[r²SCAN+rVV10, against HSE06's band edges] PtS2 (P-3m1), interstitial Al (remark: relaxed again to a c axis 8% longer than its try's): donor level below the CBM = 0.04 eV, distance of the deepest charge transition level from the closer band edge = 0.60 eV
[r2SCAN] Bi2GeO5 (Cmc21): hole polaron level depth (ε_pol − E_VBM) = 1.16 eV, E_ST(h⁺) = 0.378 eV
[r2SCAN] Fe5B2P (I4/mcm): elastic shear modulus = 123 GPa, elastic modulus = 308 GPa
[r2SCAN] Sc3Pd2Hg3 (P-62m): bulk elastic modulus = 96 GPa
[r²SCAN+rVV10] LiBa2Cu (P63/mmc), (0001) surface: work function = 2.6 eV
[r2SCAN] Zr15N16(13-1) surface (P-1): r2SCAN molecular adsorption energy of H2O = -0.92 eV
[G0W0@r²SCAN] YIn3S6 (P21/m), start: r²SCAN: smallest direct energy gap from single-shot GW with r²SCAN orbitals and eigenvalues = 2.41 eV, energy of the minimum direct gap above E_g in r²SCAN-based G₀W₀ = 0.23 eV
[r²SCAN+rVV10] Li6Ag2Sn (R-3m): mean atomic volume = 16 Å^3/atom
[r²SCAN+rVV10] Zr3AlN (Pm-3m): density = 5.94 g/cc, atomization energy per atom = 6.28 eV per atom, density of states at the Fermi level = 0.654 per eV per atom
[r2SCAN] Cr5Te4Se4 (C2/m): total magnetic moment per atom = 1.1 Bohr magnetons per atom
[RPBE] Ba5V5O14 (P-3m1), (11-20) surface (remark: on (11−20), C next to V, H to O and V): RPBE activation energy for CH4 dissociation from the gas phase = 1.17 eV, RPBE transition-state energy for CH4 dissociation = 1.17 eV
[HSE06] Lu3ScS6 (R3): calculated energy gap = 3.2 eV
[r2SCAN] Pr2Al3Si (Pmm2) (remark: 4f moments left out): total magnetic moment per atom = 0.0 Bohr magnetons per atom
[r2SCAN] V8Co (C2/m): bulk elastic modulus = 178 GPa
[r2SCAN] Tb2Pd5Ge2 (C2/m), (31-2) surface: surface energy = 1.2 J/m²
[the study of adsorption in HSE06+D4 (starting from r²SCAN's structures)] La8P4Se3(20-1) surface (C2/m): energy change on hydrogen adsorption using the HSE06 hybrid functional with Grimme's D4 dispersion = -0.96 eV
[HSE06] ZnGeTeO6 (P-31c): calculated energy gap = 2.3 eV
[the study of doping limits (r²SCAN+rVV10, against HSE06's band edges)] Ag2GaAlTe4 (I-4): n-type Fermi-level pinning position below the conduction band edge = 0.779 eV, p-type pinning level E_pin − E_VBM = -0.23 eV
[r2SCAN] Ti5P3 (Pnma), interstitial Al: binding energy of a single interstitial Al atom = -3.47 eV, single-Al insertion potential = -1.16 V, effective volume of one added aluminum atom = 19.9 Å^3, change in total magnetic moment of the cell on adding one Al atom = 0.00 μ_B
[r²SCAN+rVV10] ZnAl2GeN4(100) surface (Pmn21): surface energy = 2.4 J/m²
[r2SCAN] BaSi4O9 (P321): mean atomic volume = 12 Å^3/atom
[the study of a defect (r²SCAN+rVV10, along one configuration coordinate)] beta-germanium disulfide, Ge-site Ga: defect luminescence FWHM at 300 K = 0.37 eV, defect Huang-Rhys factor S = 12.8
[r2SCAN] Pb5Zr2Ti3O15 (PZT 40/60) (Pmm2), neutral O monovacancy, O-rich chemical potentials: defect formation energy = 4.9 eV
[r2SCAN] BaPd2Bi(101) surface (Pnma): E_ads(H) from r2SCAN = -0.76 eV, CO adsorption energy using the regularized-restored SCAN (r²SCAN) functional = -1.904 eV, r2SCAN adsorption energy of H relative to that of CO = 1.15 eV
[r²SCAN, against HSE06's band edges] NdIO5 (C2/c), O-site Br (remark: 4f levels left out): donor level below the CBM = 1.04 eV, defect acceptor level above the valence band edge = 2.06 eV, distance of the deepest charge transition level from the closer band edge = 1.04 eV
[r2SCAN] LaNiGa2(131) surface (Cmmm), non-spin-polarized: surface energy = 1.1 J/m²
[r2SCAN] cubic barium thorate(110) surface: valence band maximum below the vacuum level = 4.4 eV
[HSE06] ZnSiAsP (Cc): calculated direct gap E_g^dir = 1.83 eV, calculated E_g^SOC = 1.80 eV, density = 4.07 g/cc, energy relative to competing phases = 4 meV atom⁻¹
[r2SCAN] Ru2FeSi (Fm-3m), (331) surface: surface energy = 2.8 J/m²
[r2SCAN] monoclinic aluminum niobate: energy of the self-trapped electron level below the conduction band edge = 1.19 eV, electron self-trapping energy = 0.38 eV, depth of the self-trapped electron level on Nb = 1.19 eV
[r2SCAN] NiGeTeO6(0001) surface (P-31c) (remark: may be polar): surface energy = 1.8 J/m²
[r2SCAN] Zr5NiGe3 (P63/mcm): mean atomic volume = 19 Å^3/atom